Calculations on the gas-phase dissociative electron attachment e⁻ + n-C3F7OCH3 → C2F5 + CH3OCF2⁻ (rearranged) (parent molecule: heptafluoropropyl methyl ether) with ωB97M-V//ωB97X-D3(BJ) (remark: not checked against measurements) yield a thermochemical threshold energy at 0 K of 0.05 eV.
Calculations on *CoH(PF3)3 → *CoH(PF3)2 + *PF3 on the Si-terminated (111) facet of CoSi2 with harmonic transition-state theory on rev-vdW-DF2 (remark: this method missed its lab check on barriers) yield a log10 of the forward rate constant in s⁻¹ (200 °C) of 5.2, a log10 of the forward rate constant in s⁻¹ (300 °C) of 6.7, a log10 of the forward rate constant in s⁻¹ (400 °C) of 7.8 and a log10 of the backward rate constant in s⁻¹ (300 °C, per site at unit coverages) of -1.7.
With scalar-relativistic PBE0, we obtain for a free pair of neutral hydrogen and ruthenium atoms (lowest-energy electronic solution found, head-on encounter, energy as E_CM) (remark: not checked against measurements) a distance of closest approach (at 1 eV) of 1.111 Å, a distance of closest approach (at 3 eV) of 1.037 Å, a distance of closest approach (at 10 eV) of 0.891 Å, a distance of closest approach (at 30 eV) of 0.713 Å, a distance of closest approach (at 100 eV) of 0.512 Å and a distance of closest approach (at 300 eV) of 0.3423 Å.
With r²SCAN+rVV10, we obtain for an O atom (in ClMoO2; bonded to Mo, and to Hf of the surface) of the adsorbed product of the step O-H* + MoO2Cl2 → O-MoO2Cl* + HCl on hydroxylated m-HfO2(001) at a bridging OH coverage of 7.6 nm⁻² (at a coverage of 0.95/nm²) (remark: the product may have lower forms) a bond length O-Mo of 1.75 Å, a bond length O-Hf (to the surface) of 2.28 Å and a height above the adsorbate-free surface's top heavy atom of 0.9 Å.